Computed values

1. amorphous In-Ga-Zn oxide (In:Ga:Zn = 5:1:6), In atom (bonded to 6 O; 3.57 Å from the defect) at an O vacancy holding one H (charge +1; as H on metal; the missing O was bonded to 3 In and 1 Zn; nearest metals Zn at 2.0 Å, In at 2.3 Å, In at 2.4 Å, In at 2.8 Å and In at 2.8 Å): LAK on r²SCAN geometries (remark: such values missed their lab check, which had only other elements; a learned potential made the glass) quadrupole coupling C_Q of ¹¹⁵In 217 MHz
2. SiO2 on Si0.75Ge0.25(001) pseudomorphic to Si, O atom (bonded to 2 Si at 1.62 Å with an angle of 148°; 2.4 Å from the defect's centre; 5.5 Å into the amorphous SiO2 from the other interface) at an O vacancy (charge 0; 4.5 Å into the amorphous SiO2 from the interface) in a stack: r²SCAN ΔSCF on HSE06 geometries (remark: atoms' shifts narrowly missed their lab check; one small model of the interface; the alloy is an ordered stand-in) core-level O 1s binding-energy shift (relative to the mean line inside the amorphous SiO2 without the defect) -0.21 eV
3. barium tin oxide (BaSnO3) in Pm-3m, (110) slab, cubic perovskite structure, 17.5 Å slab, relaxed in the 1×1 cell, a cut that shares one atomic plane's atoms between the two sides, with O outermost on both sides, for the outermost O atom: r2SCAN (remark: may depend on the slab's thickness) outward displacement from the bulk site -0.28 Å, lateral displacement from the bulk site 0.07 Å, Bader charge -1.27 e, shortest O-Sn distance 1.941 Å
4. gas-phase dissociation MoCl5(OSiMe3)⁺ → MoCl5 + OSiMe3⁺ (rearranged): ωB97M-V//ωB97X-D3(BJ) (remark: not checked against measurements; the ion is at best metastable) dissociation energy at 0 K -0.96 eV
5. magnesium zinc selenide (MgZn7Se8) in F-43m, P_i, ordered phase of the alloy: HSE06 (remark: a lower state may be missing; the host's gap may be too narrow; this method missed its lab check) transition level above valence band (+1/0) 1.41 eV, transition level below conduction band (+1/0) 1.09 eV, transition level above valence band (0/-1) 1.66 eV, transition level below conduction band (0/-1) 0.84 eV
6. amorphous In-Ga-Zn oxide (In:Ga:Zn = 3:1:1), Ga atom (with a share of the trapped electrons; neighbours O at 1.86, 1.90 and 1.91 Å; nearest metal In at 2.70 Å; 1.71 Å from the defect) at an O vacancy with one H 2.9 Å away (charge -1; as H on metal; the missing O was bonded to 2 In, 1 Ga and 1 Zn; the metals nearest to the vacant site are In at 1.4 Å, Ga at 1.7 Å, In at 2.5 Å, Zn at 2.5 Å and In at 3.6 Å): LAK on r²SCAN geometries (remark: such values missed their lab check; a learned potential made the glass; metals trap two of the electrons, and in HSE06 such forms are almost never as stable as charge +1) quadrupole coupling C_Q of ⁷¹Ga 14.0 MHz, field-gradient asymmetry η 0.73
7. diamond-cubic Ge in Fd-3m, In on Ge's site next to a vacancy of Ge, at the measured lattice, charge 0, spin 1/2, about C2h symmetry, nucleus: Ge with 4 Ge at 2.45 to 2.46 Å, 6.34 Å from the atom with the most spin, mean of 2 alike: DD-PBE0 on HSE06 geometries (remark: probably depends on the cell's size; sensitive to the k-mesh; the isotropic part lacks core polarization) isotropic ⁷³Ge hyperfine coupling a -6.05 MHz, axial ⁷³Ge hyperfine coupling b (A∥ = a + 2b) -0.13 MHz
8. F/W(100) with 20.0 F atoms nm⁻² adsorbed on the originally clean surface, 0.80 nm² supercell: rev-vdW-DF2//r²SCAN+rVV10 (remark: a rebuilt layer, which a real surface needn't reach; r2SCAN+rVV10 missed its lab check on level shifts; r2SCAN+rVV10's magnetism here may be an artefact) work function 6.05 eV, change in work function from the unmodified surface 1.48 eV
9. wurtzite AlN in P63mc, Sc on Al's site next to a vacancy of Al, net spin 2 μB at charge +1 and 3 μB at charge 0, in a metastable form at charge 0: HISS (remark: the spin is unsure; may be a broken-symmetry spin state; the pair isn't bound at some charges; such values missed their lab check) vertical emission energy if radiative (electron capture at charge +1) 4.41 eV, vertical photoionization energy (electron release from charge 0) 5.81 eV, vertical emission energy if radiative (hole capture at charge 0) 0.81 eV, vertical photoionization energy (hole release from charge +1) 2.21 eV
10. EtSH adsorbed on hydroxylated tetragonal SrTiO3(001), SrO-ended, with 3.3 OH that bridge two Sr and 3.3 lattice OH per nm², not dissociated, surface concentration 0.83E14 cm-2: r²SCAN+rVV10 (remark: the real surface's reconstruction is left out; the surface is metastable, as it has a lower form; at best metastable, as a reacted form is lower in r2SCAN+rVV10) net Bader charge on the adsorbate -0.06 e, vacuum level shift on adsorption 0.03 eV
11. reaction Hf(NH2)CpCl2* → HfCpCl2* + NH2* on Hf/N-terminated HfN(100): harmonic transition-state theory on RPBE//rev-vdW-DF2 log10 of the forward rate constant in s⁻¹ (200 °C) 4.2, log10 of the forward rate constant in s⁻¹ (300 °C) 5.8, log10 of the forward rate constant in s⁻¹ (400 °C) 6.9, log10 of the backward rate constant in s⁻¹ (300 °C, per site at unit coverages) 9.2
12. In2O3 (amorphous), In atom (bonded to 6 O; 3.54 Å from the defect) at interstitial H (charge -1; as a hydroxyl; nearest metals In at 2.6 Å, In at 2.7 Å, In at 2.7 Å, In at 2.9 Å and In at 3.5 Å): LAK on r²SCAN geometries (remark: such values missed their lab check, which had only other elements; a learned potential made the glass; it may ionize in a larger cell; metals trap two of the electrons, and in HSE06 such forms are almost never as stable as charge +1; includes a lasting rearrangement of the glass) quadrupole coupling C_Q of ¹¹⁵In 96 MHz
13. β-Ga2O3 in C2/m, Au_Ga, Ga sublattice position coordinated by 6 O atoms, mean separation 2.00 Å, total spin magnetization 0 μB (charge state 0), 1 μB (charge state -1): DD-r²SCAN (remark: the host also self-traps holes; from an extrapolated curve; such barriers missed their lab check, and real ones can be far lower) classical capture barrier from the configuration-coordinate curves (hole capture at charge -1) 1.36 eV
14. clean, adatom-reconstructed silicon(111)-2×2 surface, band of the scissor of AsH2 bonded to Si (one mode per cell) at the reacting site after the step AsH3(g) → AsH2* + H* (at an adatom and the nearest rest atom (bare Si and bare Si)), 1.5 nm² surface cell: PBEsol (remark: not checked against measurements; the product may have lower forms) infrared intensity (per cell, field normal to the surface) 1.6 km/mol
15. reaction MoCp2Cl2* → MoCpCl2* + (Cp)* on Mo(110) precovered with 14.3 Al per nm², supercell area of 1.75 nm²: RPBE//rev-vdW-DF2 (remark: only an estimate, as no saddle converged) activation barrier from the adsorbed reactant 0.95 eV, energy of the transition state relative to the gas-phase reactant 0.61 eV
16. PF3-precovered (1.8 nm⁻²), Si-terminated CoSi2(111) with adsorbed SiH3N(CH3)2, supercell area of 1.12 nm²: rev-vdW-DF2 net Bader charge on the adsorbate 0.04 e, work function change on adsorption -0.92 eV, highest harmonic wavenumber of the adsorbate 3060 cm-1